1. zinc blende Si0.5Ge0.5 [F-43m], interstitial B atom, ordered-alloy cell, spin magnetization 0 μB with defect charge +1 and 1 μB with defect charge 0, defect charge 0 taken in a metastable atomic arrangement: r²SCAN + one-dimensional multiphonon theory with HSE06 coupling (remark: one charge is never the lowest (negative U); the carrier changes its orbital on the way; from an extrapolated curve; near or past the s-wave limit, so it only shows fast capture; such values missed their lab check badly, and real capture can be far faster) direct MPE electron capture cross section at room temperature (initial charge +1) 1.7e-13 cm²